Relaxed structures from a DFT study of interstitial N at the metastable form of the coincidence interface of NiAl(110) with N-terminated wurtzite AlN(000-1)

They can include metastable forms and reference structures, such as a clean host or a free molecule. Learned potentials proposed many of the starting structures, and made any amorphous part.

A periodic cell (Al98N45Ni54), relaxed in r2SCAN with the first 38 atoms held:
197
Lattice="0 8.0993 0 -11.4542 0 0 0.1889 -0.3385 24.4539" pbc="T T T"
N -10.871 3.323 20.532
N -3.589 7.029 20.545
N -6.723 7.764 20.53
N -9.821 0.411 20.607
N -1.492 1.144 20.635
N -4.625 1.876 20.607
N -7.736 2.589 20.554
N -2.55 4.084 20.575
N -5.661 4.83 20.601
N -8.753 5.549 20.598
N -0.423 6.28 20.581
Al -6.376 1.395 21.144
Al -10.5 5.042 21.148
Al -2.197 5.852 21.076
Al -5.342 6.616 21.146
Al -3.248 0.661 21.201
Al -9.485 2.189 21.177
Al -1.157 2.929 21.226
Al -7.391 4.315 21.241
Al -8.442 7.317 21.246
Al -0.1 -0.074 21.276
Al -4.289 3.638 21.269
Ni -6.408 7.71 23.436
Ni -9.312 3.598 23.514
Ni -3.569 7.716 23.55
Ni -0.73 3.635 23.642
Al -10.753 1.602 23.724
Al -7.868 1.613 23.695
Al -4.984 1.639 23.67
Al -2.144 1.629 23.71
Ni -6.478 3.649 23.66
Ni -3.63 3.664 23.713
Al -7.865 5.667 23.731
Al -5.024 5.658 23.745
Ni -9.245 7.667 23.692
Ni -0.677 7.699 23.726
Al -10.72 5.675 23.776
Al -2.141 5.668 23.79
Ni -6.636 1.968 1.245
Al -10.918 3.967 1.205
Al -8.09 3.965 1.204
Al -5.225 3.98 1.238
Al -2.339 3.982 1.236
Al -8.033 8.022 1.206
Al -5.223 8.037 1.161
Al -2.368 8.033 1.218
Ni -9.488 1.919 1.253
Ni -0.914 1.945 1.277
Ni -3.791 1.976 1.271
Ni -9.472 5.997 1.303
Ni -6.646 5.984 1.312
Ni -3.804 6.011 1.283
Ni -0.895 6.008 1.283
Al -10.914 8.021 1.251
Al -5.221 1.941 3.241
Ni -9.511 3.971 3.237
Ni -0.914 3.974 3.247
Ni -6.636 8.014 3.233
Ni -3.799 8.028 3.226
Al -10.941 1.945 3.264
Al -8.079 1.94 3.255
Al -2.35 1.945 3.26
Ni -6.654 3.968 3.261
Ni -3.786 3.967 3.268
Al -10.943 5.99 3.296
Al -8.076 5.992 3.298
Al -5.21 5.997 3.291
Al -2.358 5.995 3.281
Ni -9.502 8.014 3.271
Ni -0.925 8.021 3.257
Ni -6.628 1.943 5.226
Ni -3.805 1.938 5.23
Ni -9.531 1.923 5.256
Ni -0.938 1.912 5.276
Al -10.96 3.955 5.295
Al -8.1 3.961 5.271
Al -5.222 3.961 5.277
Al -2.355 3.956 5.285
Ni -9.52 6.002 5.314
Ni -6.638 5.968 5.296
Ni -3.789 5.963 5.321
Ni -0.953 5.987 5.314
Al -10.955 8.001 5.29
Al -8.055 8.005 5.272
Al -5.22 8.001 5.296
Al -2.394 7.998 5.27
Al -8.048 1.932 7.185
Al -2.427 1.923 7.242
Al -10.971 1.898 7.282
Al -5.241 1.929 7.262
Ni -9.518 3.933 7.324
Ni -6.658 3.967 7.291
Ni -3.822 3.954 7.315
Al -10.975 5.969 7.303
Al -8.082 5.971 7.303
Al -5.214 5.989 7.33
Ni -9.462 7.98 7.289
Ni -1.002 7.982 7.28
Ni -3.806 -0.097 7.371
Ni -0.98 3.913 7.36
Al -2.375 5.968 7.369
Ni -6.645 7.995 7.372
Ni -9.34 1.798 9.113
Al -10.986 -0.031 9.214
Ni -1.135 1.848 9.208
Ni -6.709 1.957 9.229
Ni -3.865 1.998 9.256
Al -10.976 3.815 9.255
Al -8.141 3.984 9.338
Al -5.292 3.963 9.333
Al -2.426 3.975 9.347
Ni -9.57 5.985 9.261
Ni -6.648 5.977 9.29
Al -5.202 -0.04 9.405
Ni -0.848 5.993 9.395
Al -2.381 7.962 9.422
Ni -3.833 5.986 9.468
Al -8.011 7.962 9.477
N -10.97 3.512 11.097
Ni -9.731 7.852 11.105
Ni -6.819 4.16 11.247
Ni -0.689 0.185 11.278
Ni -3.174 1.071 11.339
Al -5.698 1.926 11.345
Ni -3.941 3.725 11.288
Al -2.269 5.944 11.32
Al -5.33 6.066 11.325
Ni -8.032 6.291 11.301
Al -9.735 2.154 11.368
Al -10.553 5.337 11.377
Al -1.218 2.733 11.457
N -8.419 7.319 13.043
N -6.258 1.469 13.098
N -5.275 6.572 13.128
N -0.11 0.013 13.177
N -9.442 2.207 13.198
N -7.352 4.391 13.157
N -10.527 5.215 13.249
N -2.177 5.895 13.183
N -3.212 0.724 13.251
N -1.16 2.942 13.308
N -4.228 3.679 13.259
Al -6.669 7.801 13.606
Al -9.796 0.413 13.688
Al -7.677 2.638 13.684
Al -10.846 3.42 13.74
Al -8.736 5.585 13.722
Al -3.564 7.086 13.747
Al -1.482 1.161 13.783
Al -4.533 1.919 13.793
Al -2.521 4.138 13.793
Al -5.626 4.818 13.765
Al -0.444 6.386 13.781
N -9.793 0.397 15.599
N -7.7 2.611 15.602
N -10.831 3.364 15.643
N -8.744 5.561 15.621
N -6.677 7.779 15.554
N -1.464 1.144 15.68
N -4.588 1.891 15.676
N -2.511 4.116 15.686
N -5.637 4.832 15.653
N -0.439 6.317 15.67
N -3.56 7.042 15.651
Al -0.082 -0.026 16.229
Al -3.211 0.703 16.231
Al -6.338 1.425 16.187
Al -9.452 2.16 16.173
Al -1.131 2.911 16.212
Al -4.261 3.654 16.231
Al -7.38 4.369 16.2
Al -10.495 5.125 16.203
Al -2.18 5.867 16.243
Al -5.316 6.595 16.191
Al -8.415 7.323 16.177
N -0.098 -0.01 18.128
N -3.228 0.727 18.13
N -6.353 1.447 18.091
N -9.472 2.177 18.08
N -1.152 2.925 18.111
N -4.282 3.666 18.124
N -7.395 4.391 18.103
N -10.505 5.136 18.107
N -2.186 5.88 18.138
N -5.327 6.609 18.092
N -8.442 7.341 18.082
Al -10.855 3.365 18.644
Al -6.706 7.792 18.646
Al -9.809 0.43 18.696
Al -1.479 1.173 18.715
Al -4.614 1.909 18.69
Al -7.734 2.631 18.654
Al -2.534 4.105 18.679
Al -5.657 4.849 18.691
Al -8.758 5.585 18.685
Al -0.424 6.326 18.679
Al -3.582 7.067 18.655

A periodic cell (Al98N44Ni54), relaxed in r2SCAN with the first 38 atoms held:
196
Lattice="0 8.0993 0 -11.4542 0 0 0.1889 -0.3385 24.4539" pbc="T T T"
N -10.871 3.323 20.532
N -3.589 7.029 20.545
N -6.723 7.764 20.53
N -9.821 0.411 20.607
N -1.492 1.144 20.635
N -4.625 1.876 20.607
N -7.736 2.589 20.554
N -2.55 4.084 20.575
N -5.661 4.83 20.601
N -8.753 5.549 20.598
N -0.423 6.28 20.581
Al -6.376 1.395 21.144
Al -10.5 5.042 21.148
Al -2.197 5.852 21.076
Al -5.342 6.616 21.146
Al -3.248 0.661 21.201
Al -9.485 2.189 21.177
Al -1.157 2.929 21.226
Al -7.391 4.315 21.241
Al -8.442 7.317 21.246
Al -0.1 -0.074 21.276
Al -4.289 3.638 21.269
Ni -6.408 7.71 23.436
Ni -9.312 3.598 23.514
Ni -3.569 7.716 23.55
Ni -0.73 3.635 23.642
Al -10.753 1.602 23.724
Al -7.868 1.613 23.695
Al -4.984 1.639 23.67
Al -2.144 1.629 23.71
Ni -6.478 3.649 23.66
Ni -3.63 3.664 23.713
Al -7.865 5.667 23.731
Al -5.024 5.658 23.745
Ni -9.245 7.667 23.692
Ni -0.677 7.699 23.726
Al -10.72 5.675 23.776
Al -2.141 5.668 23.79
Al -10.886 3.978 1.209
Al -8.053 3.976 1.216
Al -2.313 3.993 1.243
Al -7.998 8.036 1.209
Al -2.339 8.046 1.228
Al -5.185 8.05 1.171
Ni -9.456 1.933 1.263
Ni -6.598 1.981 1.261
Ni -3.76 1.989 1.292
Ni -0.889 1.958 1.289
Al -5.191 3.992 1.252
Ni -9.439 6.009 1.309
Ni -6.611 5.997 1.311
Ni -3.775 6.023 1.283
Ni -0.871 6.017 1.288
Al -10.887 8.034 1.256
Ni -6.57 8.048 3.241
Ni -3.737 -0.039 3.253
Al -10.888 1.974 3.274
Al -8.011 1.971 3.272
Al -5.154 1.973 3.283
Al -2.297 1.976 3.286
Ni -9.454 3.996 3.252
Ni -6.583 3.997 3.287
Ni -3.723 3.999 3.294
Ni -0.862 3.999 3.259
Al -10.888 6.021 3.295
Al -8.012 6.024 3.304
Al -5.148 6.029 3.3
Al -2.301 6.027 3.289
Ni -9.438 8.045 3.278
Ni -0.873 8.049 3.278
Al -10.872 -0.041 5.297
Al -7.975 -0.042 5.282
Al -5.124 -0.044 5.312
Al -2.288 -0.044 5.311
Ni -9.454 1.983 5.26
Ni -6.541 1.993 5.28
Ni -3.69 1.986 5.306
Ni -0.859 1.972 5.299
Al -10.883 4.012 5.309
Al -8.014 4.011 5.28
Al -5.124 4.008 5.317
Al -2.259 4.008 5.32
Ni -6.545 6.017 5.307
Ni -3.689 6.018 5.323
Ni -0.864 6.045 5.314
Ni -9.447 6.051 5.303
Al -7.985 1.988 7.224
Ni -9.394 -0.043 7.3
Ni -6.538 -0.022 7.348
Ni -0.83 -0.032 7.338
Al -10.85 1.991 7.295
Al -5.112 1.996 7.324
Ni -9.413 4.02 7.313
Ni -6.58 4.022 7.309
Ni -3.666 3.994 7.349
Al -10.867 6.029 7.324
Al -7.981 6.046 7.294
Al -5.09 6.051 7.338
Ni -3.655 -0.007 7.377
Al -2.234 1.998 7.381
Ni -0.853 4.015 7.396
Al -2.262 6.046 7.395
Ni -9.321 1.959 9.203
Ni -6.656 2.052 9.23
Al -10.767 -0.053 9.289
Al -10.821 3.981 9.335
Al -5.161 4.025 9.288
Ni -9.406 6.022 9.279
Ni -6.531 6.043 9.266
Al -7.887 -0.056 9.412
Al -5.099 0.021 9.371
Al -2.17 0.014 9.4
Ni -3.691 2.04 9.389
Al -8.054 4.051 9.416
Al -2.272 4.055 9.437
Ni -0.658 1.985 9.45
Ni -0.77 6.029 9.469
Ni -3.713 6.093 9.498
Ni -6.593 4.047 11.205
Ni -9.332 7.797 11.204
Ni -0.553 -0.025 11.296
Ni -3.524 0.371 11.311
Al -5.7 1.796 11.331
Al -10.282 1.872 11.297
Ni -3.993 3.752 11.292
Al -10.671 5.835 11.338
Ni -7.921 5.98 11.308
Al -5.271 6.18 11.33
Al -1.94 2.294 11.429
Al -2.26 6.155 11.386
N -7.454 4.408 13.046
N -8.525 7.322 13.05
N -6.36 1.443 13.08
N -9.654 2.206 13.056
N -1.292 2.847 13.148
N -10.655 5.159 13.109
N -4.331 3.637 13.245
N -2.263 5.85 13.231
N -5.371 6.555 13.169
N -0.225 -0.041 13.271
N -3.31 0.678 13.268
Al -7.829 2.636 13.543
Al -6.766 7.782 13.616
Al -9.916 0.406 13.681
Al -11.004 3.393 13.68
Al -2.609 4.088 13.747
Al -5.728 4.795 13.735
Al -8.859 5.556 13.667
Al -1.574 1.102 13.826
Al -4.638 1.884 13.8
Al -0.542 6.328 13.806
Al -3.65 7.038 13.783
N -7.802 2.603 15.507
N -9.865 0.395 15.588
N -10.93 3.35 15.587
N -5.718 4.806 15.63
N -8.834 5.541 15.572
N -6.756 7.761 15.554
N -1.545 1.129 15.7
N -4.668 1.866 15.675
N -2.576 4.077 15.655
N -0.496 6.281 15.684
N -3.629 7.012 15.678
Al -9.53 2.155 16.145
Al -0.146 -0.048 16.223
Al -3.292 0.68 16.244
Al -6.432 1.42 16.157
Al -1.206 2.893 16.224
Al -4.331 3.633 16.215
Al -7.461 4.346 16.162
Al -10.562 5.093 16.202
Al -2.243 5.829 16.239
Al -5.392 6.569 16.188
Al -8.492 7.304 16.159
N -0.137 -0.023 18.122
N -3.273 0.717 18.136
N -6.406 1.444 18.07
N -9.514 2.172 18.058
N -1.189 2.915 18.113
N -4.321 3.657 18.112
N -7.44 4.378 18.075
N -10.539 5.117 18.1
N -2.223 5.861 18.134
N -5.372 6.596 18.089
N -8.487 7.326 18.068
Al -6.748 7.786 18.64
Al -9.845 0.422 18.69
Al -1.516 1.161 18.717
Al -4.659 1.901 18.686
Al -7.775 2.625 18.652
Al -10.89 3.354 18.651
Al -2.573 4.094 18.685
Al -5.698 4.838 18.686
Al -8.792 5.573 18.683
Al -0.458 6.313 18.676
Al -3.62 7.052 18.653

A periodic cell (Al98N44Ni54), relaxed in r2SCAN with the first 38 atoms held:
196
Lattice="0 8.0993 0 -11.4542 0 0 0.1889 -0.3385 24.4539" pbc="T T T"
N -10.871 3.323 20.532
N -3.589 7.029 20.545
N -6.723 7.764 20.53
N -9.821 0.411 20.607
N -1.492 1.144 20.635
N -4.625 1.876 20.607
N -7.736 2.589 20.554
N -2.55 4.084 20.575
N -5.661 4.83 20.601
N -8.753 5.549 20.598
N -0.423 6.28 20.581
Al -6.376 1.395 21.144
Al -10.5 5.042 21.148
Al -2.197 5.852 21.076
Al -5.342 6.616 21.146
Al -3.248 0.661 21.201
Al -9.485 2.189 21.177
Al -1.157 2.929 21.226
Al -7.391 4.315 21.241
Al -8.442 7.317 21.246
Al -0.1 -0.074 21.276
Al -4.289 3.638 21.269
Ni -6.408 7.71 23.436
Ni -9.312 3.598 23.514
Ni -3.569 7.716 23.55
Ni -0.73 3.635 23.642
Al -10.753 1.602 23.724
Al -7.868 1.613 23.695
Al -4.984 1.639 23.67
Al -2.144 1.629 23.71
Ni -6.478 3.649 23.66
Ni -3.63 3.664 23.713
Al -7.865 5.667 23.731
Al -5.024 5.658 23.745
Ni -9.245 7.667 23.692
Ni -0.677 7.699 23.726
Al -10.72 5.675 23.776
Al -2.141 5.668 23.79
Al -10.917 3.97 1.213
Al -8.08 3.968 1.215
Al -5.21 3.984 1.248
Al -2.333 3.985 1.244
Al -8.024 8.027 1.216
Al -5.21 8.04 1.17
Al -2.362 8.036 1.225
Ni -9.483 1.924 1.261
Ni -0.915 1.947 1.287
Ni -6.622 1.972 1.255
Ni -3.78 1.978 1.282
Ni -9.467 6 1.309
Ni -6.633 5.988 1.319
Ni -3.793 6.015 1.288
Ni -0.895 6.01 1.288
Al -10.912 8.024 1.257
Ni -9.509 3.976 3.245
Ni -6.609 8.025 3.245
Al -8.062 1.948 3.266
Al -10.942 1.952 3.273
Al -5.189 1.951 3.267
Al -2.343 1.952 3.283
Ni -6.621 3.979 3.275
Ni -3.759 3.977 3.29
Ni -0.918 3.971 3.279
Al -10.944 5.995 3.301
Al -8.061 6.001 3.306
Al -5.181 6.006 3.305
Al -2.344 6.002 3.301
Ni -9.498 8.021 3.281
Ni -3.775 8.035 3.25
Ni -0.924 8.025 3.273
Ni -6.588 1.947 5.239
Al -8.068 3.974 5.249
Ni -3.75 1.948 5.295
Ni -0.946 1.939 5.31
Ni -9.539 1.951 5.258
Al -10.969 3.976 5.315
Al -5.179 3.973 5.301
Ni -9.535 6.004 5.311
Ni -6.593 5.987 5.306
Ni -0.946 6.007 5.346
Al -10.949 8.021 5.296
Al -8.052 8.018 5.266
Al -5.176 8.015 5.319
Al -2.366 8.02 5.319
Al -2.331 3.972 5.354
Ni -3.744 5.983 5.36
Al -8.052 1.939 7.159
Ni -9.495 -0.099 7.296
Ni -6.644 -0.098 7.319
Ni -0.94 -0.054 7.301
Al -10.968 1.947 7.297
Al -5.201 1.938 7.286
Ni -9.471 3.973 7.253
Ni -6.632 3.979 7.28
Al -10.974 5.98 7.35
Al -8.054 5.996 7.252
Ni -3.722 -0.076 7.44
Al -2.354 1.95 7.428
Ni -3.79 3.971 7.365
Al -5.193 6.013 7.364
Ni -0.965 3.959 7.482
Al -2.322 5.998 7.47
Ni -9.398 1.927 9.098
Ni -6.743 1.968 9.157
Ni -9.424 5.962 9.22
Al -10.764 3.94 9.3
Al -8.095 3.952 9.326
Ni -6.747 6.026 9.321
Al -10.849 7.948 9.287
Al -5.31 -0.064 9.369
Al -8.081 -0.032 9.399
Ni -4.069 1.959 9.422
Al -2.516 3.879 9.435
Al -5.351 4.039 9.354
Al -2.222 0.017 9.461
Ni -3.83 6.068 9.483
Ni -0.603 1.957 9.584
Ni -0.77 5.803 9.669
Ni -3.76 -0.01 11.246
Ni -2.457 1.922 11.213
Ni -0.539 -0.076 11.286
Al -10.126 1.772 11.25
Al -5.825 2.016 11.296
Ni -4.096 3.914 11.315
Ni -6.916 4.448 11.29
Ni -8.162 6.684 11.297
Al -0.9 3.632 11.385
Al -10.487 5.945 11.36
Al -2.368 6.072 11.392
Al -5.336 6.205 11.368
N -9.543 2.133 13.019
N -3.24 0.727 13.106
N -6.297 1.474 13.051
N -10.543 5.175 13.116
N -8.425 7.319 13.13
N -0.117 -0.031 13.204
N -1.131 3.002 13.155
N -7.393 4.356 13.176
N -5.325 6.577 13.224
N -4.258 3.665 13.261
N -2.203 5.878 13.253
Al -7.752 2.605 13.607
Al -6.693 7.808 13.647
Al -9.814 0.37 13.701
Al -1.482 1.173 13.669
Al -4.57 1.908 13.749
Al -10.815 3.396 13.728
Al -8.739 5.566 13.694
Al -2.555 4.128 13.787
Al -5.664 4.798 13.766
Al -0.469 6.343 13.786
Al -3.584 7.086 13.756
N -7.747 2.59 15.55
N -9.815 0.399 15.6
N -1.49 1.16 15.591
N -4.607 1.874 15.637
N -10.837 3.355 15.609
N -8.775 5.549 15.604
N -6.696 7.783 15.58
N -2.521 4.092 15.672
N -5.657 4.817 15.659
N -0.441 6.295 15.667
N -3.569 7.048 15.653
Al -0.11 -0.027 16.196
Al -3.223 0.707 16.218
Al -6.363 1.427 16.177
Al -9.467 2.146 16.185
Al -1.143 2.9 16.203
Al -4.279 3.636 16.216
Al -7.407 4.351 16.175
Al -10.504 5.114 16.213
Al -2.193 5.853 16.228
Al -5.331 6.587 16.185
Al -8.435 7.313 16.17
N -0.117 -0.011 18.104
N -3.232 0.728 18.116
N -6.363 1.451 18.081
N -9.483 2.174 18.08
N -1.155 2.916 18.096
N -4.288 3.657 18.112
N -7.408 4.382 18.086
N -10.515 5.127 18.107
N -2.195 5.871 18.125
N -5.334 6.605 18.089
N -8.456 7.334 18.077
Al -6.716 7.79 18.641
Al -9.823 0.423 18.693
Al -1.488 1.169 18.72
Al -4.622 1.906 18.691
Al -7.742 2.63 18.659
Al -10.864 3.36 18.652
Al -2.542 4.099 18.677
Al -5.666 4.844 18.683
Al -8.764 5.579 18.686
Al -0.436 6.324 18.674
Al -3.589 7.063 18.65

A slab (Al98N45Ni54, net moment 3.8 μB), relaxed in r2SCAN with the first 38 atoms held:
197
Lattice="0 8.0993 0 -11.4542 0 0 0 0 35.63" pbc="T T F"
N -9.821 0.411 13.834
N -4.625 1.876 13.835
N -7.736 2.589 13.781
N -10.871 3.323 13.76
N -2.55 4.084 13.802
N -5.661 4.83 13.828
N -8.753 5.549 13.825
N -0.423 6.28 13.809
N -3.589 7.029 13.772
N -6.723 7.764 13.758
N -1.492 1.144 13.863
Al -2.197 5.852 14.303
Al -3.248 0.661 14.429
Al -6.376 1.395 14.372
Al -9.485 2.189 14.405
Al -10.5 5.042 14.375
Al -5.342 6.616 14.374
Al -1.157 2.929 14.454
Al -4.289 3.638 14.496
Al -7.391 4.315 14.469
Al -8.442 7.317 14.474
Al -0.1 8.026 14.504
Ni -9.312 3.598 16.742
Ni -6.408 7.71 16.663
Ni -3.569 7.716 16.778
Al -7.868 1.613 16.922
Al -4.984 1.639 16.898
Al -2.144 1.629 16.937
Ni -6.478 3.649 16.888
Ni -0.73 3.635 16.87
Ni -3.63 3.664 16.94
Ni -9.245 7.667 16.92
Al -10.753 1.602 16.951
Al -10.72 5.675 17.004
Al -7.865 5.667 16.959
Al -5.024 5.658 16.972
Al -2.141 5.668 17.018
Ni -0.677 7.699 16.954
N -8.664 7.532 4.229
N -8.837 7.667 5.302
N -0.187 0.001 6.469
N -6.407 1.427 6.508
N -9.494 2.281 6.547
N -7.373 4.391 6.547
N -10.514 5.199 6.512
N -5.274 6.58 6.497
N -3.288 0.732 6.637
N -1.175 2.938 6.624
N -4.287 3.68 6.576
N -2.173 5.876 6.652
Al -4.705 1.952 6.916
Al -7.732 2.618 6.897
Al -10.853 3.45 6.899
Al -5.664 4.868 6.908
Al -0.38 6.367 6.933
Al -10.099 0.682 6.974
Al -1.496 1.133 6.956
Al -2.579 4.104 6.998
Al -3.606 7.025 6.978
Al -6.345 7.856 7.043
Al -8.838 5.225 7.055
N -9.81 0.381 8.825
N -1.508 1.161 8.899
N -4.609 1.862 8.892
N -7.736 2.618 8.914
N -10.889 3.356 8.901
N -2.529 4.096 8.924
N -5.639 4.809 8.91
N -8.773 5.571 8.893
N -0.468 6.305 8.914
N -3.554 7.04 8.928
N -6.72 7.744 8.881
Al -3.238 0.706 9.447
Al -6.374 1.44 9.39
Al -9.479 2.174 9.365
Al -1.159 2.907 9.443
Al -4.287 3.628 9.414
Al -7.375 4.365 9.407
Al -10.548 5.12 9.402
Al -5.313 6.553 9.409
Al -8.457 7.319 9.43
Al -0.126 8.059 9.404
Al -2.187 5.854 9.454
N -6.36 1.442 11.329
N -9.496 2.172 11.314
N -4.29 3.654 11.349
N -7.406 4.398 11.346
N -10.519 5.133 11.342
N -5.331 6.602 11.336
N -8.465 7.343 11.337
N -0.119 8.089 11.343
N -3.239 0.724 11.369
N -1.171 2.919 11.358
N -2.197 5.866 11.378
Al -7.748 2.629 11.84
Al -10.868 3.362 11.846
Al -6.713 7.787 11.848
Al -9.831 0.433 11.903
Al -1.493 1.168 11.921
Al -4.626 1.902 11.893
Al -2.551 4.097 11.888
Al -5.664 4.84 11.889
Al -8.772 5.578 11.892
Al -0.436 6.322 11.876
Al -3.588 7.059 11.857
Al -10.715 3.633 18.892
Al -7.886 3.633 18.89
Al -5.026 3.645 18.93
Al -2.144 3.646 18.926
Al -10.715 7.691 18.94
Al -7.833 7.693 18.891
Al -5.023 7.705 18.854
Al -2.168 7.702 18.913
Ni -9.284 1.591 18.953
Ni -6.434 1.635 18.952
Ni -3.597 1.638 18.979
Ni -0.717 1.615 18.978
Ni -9.267 5.666 18.99
Ni -6.448 5.654 18.996
Ni -3.607 5.678 18.97
Ni -0.698 5.671 18.974
Ni -9.292 3.641 20.931
Ni -0.702 3.642 20.935
Ni -6.436 7.694 20.931
Ni -3.597 7.7 20.934
Al -10.721 1.618 20.966
Al -7.865 1.616 20.971
Al -5.019 1.619 20.974
Al -2.151 1.62 20.973
Ni -6.448 3.644 20.964
Ni -3.587 3.646 20.967
Al -10.725 5.667 20.976
Al -7.866 5.669 20.99
Al -5.011 5.674 20.982
Al -2.149 5.673 20.971
Ni -9.28 7.692 20.966
Ni -0.712 7.697 20.962
Ni -9.292 1.614 22.991
Ni -6.444 1.63 22.995
Ni -3.594 1.621 22.988
Ni -0.699 1.613 22.975
Al -10.718 3.645 22.983
Al -7.883 3.642 22.993
Al -5.021 3.644 22.995
Al -2.132 3.644 22.971
Ni -9.298 5.678 22.997
Ni -6.439 5.656 22.992
Ni -3.58 5.665 22.993
Ni -0.709 5.677 22.986
Al -10.718 7.695 22.99
Al -7.855 7.697 23.007
Al -5.026 7.694 22.998
Al -2.156 7.694 22.983
Al -10.712 1.62 25.002
Al -7.866 1.618 25.017
Al -5.036 1.62 25.027
Al -2.146 1.617 24.963
Ni -6.477 3.648 25.045
Ni -3.571 3.642 24.987
Ni -0.693 3.64 25.008
Al -10.738 5.669 24.996
Al -7.861 5.673 24.998
Al -5.013 5.676 25.009
Al -2.138 5.676 24.996
Ni -3.606 7.701 25.029
Ni -0.684 7.7 25.011
Ni -9.282 3.647 25.069
Ni -9.279 7.691 25.066
Ni -6.463 7.699 25.102
Ni -0.729 1.623 26.94
Ni -9.316 5.68 26.931
Ni -9.294 1.604 26.992
Ni -3.548 1.605 26.974
Al -4.974 3.644 26.974
Al -2.149 3.657 26.991
Ni -6.431 5.663 26.988
Ni -3.571 5.701 27.007
Ni -0.694 5.676 27.019
Al -2.127 7.694 26.981
Ni -6.494 1.645 27.055
Al -10.702 3.64 27.088
Al -10.686 7.699 27.103
Al -5.066 7.715 27.122
Al -7.915 3.636 27.212
Al -7.88 7.676 27.229
Ni -6.203 3.7 28.898
Ni -3.537 3.671 28.924
Ni -0.793 3.666 28.906
Ni -7.954 5.498 28.852
Ni -3.498 7.707 28.907
Ni -0.782 7.691 28.912
Al -10.839 1.628 28.962
Al -4.943 1.634 29.035
Al -10.634 5.663 29.016
Al -5.018 5.734 29.072
Al -2.14 5.681 29.148
Al -2.144 1.635 29.151
